According to r2SCAN+U, Sr16Cr7TiSb8O48 (I4/m) (remark: the magnetic order is undecided) has a net magnetic moment μ of 0.28 Bohr magnetons per atom.
According to DFT (r2SCAN), NaNi4As3 (P4/mmm) has a G-modulus of 39 GPa and a Young's modulus (Y) of 103 GPa.